First-principles data

ordered Ta1.5Nb0.5CS2, two-dimensional crystal; rev-vdW-DF2 (remark: doubtful); workfunction 5.69 eV